DFT results

Mg-Rh-Al compound Mg₃Rh₄Al [#123] / r2SCAN / rigidity modulus 78 GPa / modulus of elasticity in tension 199 GPa
BaZn2O3 [Immm] / HSE06 / calculated band gap Eg 3.1 eV